{"formula": "monoclinic HfO2", "sg": "P21/c", "case": "C on O's site, charge +4, at a 3-fold site of O, C1 symmetry", "xc": "r²SCAN", "average distance between the defect C atom and 2 neighboring O atoms [Å]": 1.314, "total spin magnetic moment [μ_B]": 0}
{"formula": "α-quartz silica", "case": "oxygen monovacancy complexed with a carbon-for-silicon substitution, q = -2, point group C1", "xc": "RPBE at r²SCAN's lattice", "remark": "the structure may be metastable in r2SCAN", "average distance between the defect C atom and 2 neighboring O atoms [Å]": 1.449}